We ran DFT-HSE06 on TiTaSi [I4/mmm, tetragonal] and found that its electronic DOS in a window of about ±0.4 eV centered on the Fermi energy is 0.422 states/eV per atom and its frequency of the highest optical mode at Γ in the computed cell is 394.9 cm^-1.
We ran r2SCAN+D3(BJ) on tellurium disulfide [C2, monoclinic] (biaxial ε∥ = +3.6%, (100) plane) and found that its ΔE vs. the undeformed cell is 10.66 meV per atom and its mean in-plane stress σ∥ (positive = tensile) is 1.778 GPa.